DFT (LDA) gives oP10-iron tetraboride(001) (film thickness 7.5 Å) (remark: doubtful) a work function Φ of 5.63 eV.
DFT (LDA) predicts that MoGeSi(110) [I4mm, No. 107] (film thickness 11.6 Å) has a work function Φ of 4.49 eV.
DFT-PBEsol gives Al2CS(11-20) [R-3m, No. 166] (film thickness 8.0 Å) a work function Φ of 4.84 eV.
DFT-r2SCAN gives a slab model of the (110) surface of MgTiAgTl (approximately 10 Å thick) a work function Φ of 4.15 eV.